- ZnAuZr2 (Amm2): DFT (r2SCAN) states at the Fermi level 0.93 per eV per atom
- MgLa6Si2 (Immm): DFT (r2SCAN) states at the Fermi level 0.81 per eV per atom
- V5TiC4 (C2/m): DFT (r2SCAN) states at the Fermi level 0.52 per eV per atom
- Al3Er2Ge4 (Cmce): DFT (r2SCAN) states at the Fermi level 0.23 per eV per atom
- CaAg3O(PO4)3 (P21/m): DFT (r2SCAN) states at the Fermi level 0.15 per eV per atom
- AuPtPd4 (P4/mmm): DFT (r2SCAN) states at the Fermi level 1.10 per eV per atom
- Pd6ZrY (P4/mmm): DFT (r2SCAN) states at the Fermi level 0.19 per eV per atom
- Ti6Bi2As (P-62m): DFT (r2SCAN) states at the Fermi level 0.85 per eV per atom
- Ga4Ir5Ca2 (Fmmm): DFT (r2SCAN) states at the Fermi level 0.65 per eV per atom
- V2MnPd9 (P4/mmm): DFT (r2SCAN) states at the Fermi level 0.71 per eV per atom
- Cu2PdNi (P4/mmm): DFT (r2SCAN) states at the Fermi level 0.63 per eV per atom
- BaZnSb2 (Pnma): r²SCAN+rVV10 states at the Fermi level 0.074 per eV per atom
- BaNiIn4 (Pmma): DFT (r2SCAN) states at the Fermi level 0.34 per eV per atom
- PtTiZr2N (P4/mmm): DFT (r2SCAN) states at the Fermi level 0.58 per eV per atom
- Cu4CsSe3 (P4/mmm): DFT (r2SCAN) states at the Fermi level 0.46 per eV per atom
- InHg6Na (Cmmm): DFT (r2SCAN) states at the Fermi level 0.28 per eV per atom
- GaScLa2 (P2_1/m): DFT (r2SCAN) states at the Fermi level 0.72 per eV per atom
- Sn3Rh9Y3Si2 (P-62m): DFT (r2SCAN) states at the Fermi level 0.18 per eV per atom
- Sc2Pt4GaGe (Amm2): DFT (r2SCAN) states at the Fermi level 0.28 per eV per atom
- Sc5Y (Cm): DFT (r2SCAN) states at the Fermi level 0.86 per eV per atom
- TaMnTe4 (C2/m): r²SCAN+rVV10 states at the Fermi level 0.37 per eV per atom
- Zn8MgSc3 (P3m1): DFT (r2SCAN) states at the Fermi level 0.51 per eV per atom
- Pt2IrMg3Y3 (P-62m): DFT (r2SCAN) states at the Fermi level 0.60 per eV per atom
- YAgAu (P4/nmm): DFT (r2SCAN) states at the Fermi level 0.33 per eV per atom
- Zr2Nb (C2/m): DFT (r2SCAN) states at the Fermi level 1.26 per eV per atom
- InAg2Sr (Pnma): DFT (r2SCAN) states at the Fermi level 0.33 per eV per atom
- Co3Fe5 (Cmmm): DFT (r2SCAN) states at the Fermi level 0.27 per eV per atom
- InPt3B (R-3m): DFT (r2SCAN) states at the Fermi level 0.25 per eV per atom
- Gd2Rh2Cd (Immm): DFT (r2SCAN) states at the Fermi level 0.55 per eV per atom
- W2Sc4Ge3C3 (C2/c): DFT (r2SCAN) states at the Fermi level 0.29 per eV per atom
- FeZr2Si2 (Immm): DFT (r2SCAN) states at the Fermi level 0.52 per eV per atom
- Sn3BaGe (Cm): DFT (r2SCAN) states at the Fermi level 0.36 per eV per atom